crystal	symmetry	method	result
Ir4ZnB3	Pmmm	PBE	total magnetic moment per atom 0.00 μ_B/atom
CrMoCl6	Fdd2	HSE06+D3	E_form -1.37 eV atom⁻¹
CeCu3Cr4O12	Im-3	r2SCAN+U	B0 228 GPa
CrSn2NbO6	R3	r2SCAN+rVV10	theoretical density 5.14 g/cm^3; signed distance to the hull of all other phases (positive above) 51 meV atom⁻¹; cohesive energy 5.65 eV atom⁻¹
Th4C2Cl5	Immm	r2SCAN	total magnetic moment per atom 0.00 μ_B/atom
LuMoF5	P4/m	r2SCAN+U	theoretical density 4.09 g/cm^3; signed distance to the hull of all other phases (positive above) 193 meV atom⁻¹
SnRuTe	Pmn2_1	r2SCAN	E_form -0.25 eV atom⁻¹
Sc3Ti2Ir3	P63/mcm	r2SCAN	maximum atomic magnetic moment μ_max 0.07 Bohr magnetons; saturation magnetization 0.06 T; magnitude of the spin polarisation P at the Fermi energy 8 %; FM stabilisation energy against the most favourable competing order 5 meV per magnetic atom
Pr3Mg3Cu2Ag	P-62m	PBE	atomic volume 24.2 A^3/atom
half-Heusler MnPdTe	-	r2SCAN+rVV10	atomic volume 20.7 A^3/atom
Mn2ScNbO6	R3	r2SCAN	maximum atomic magnetic moment μ_max 4.09 Bohr magnetons; saturation magnetization 0.00 T; FM stabilisation energy against the most favourable competing order -47 meV per magnetic atom
Mn7O6Cl2	P2	r2SCAN+U	total magnetic moment per atom 0.33 μ_B/atom
LaGdBe2O5	P-1	r2SCAN	total magnetic moment per atom 0.00 μ_B/atom
MgSn(CO3)2	R-3	r2SCAN	B0 92 GPa
Li2CoSiO4	P1	r2SCAN+U	total magnetic moment per atom 0.00 μ_B/atom
NaYSe2	C2/m	HSE06	calculated smallest valence-to-conduction band separation at the same k-point 1.90 eV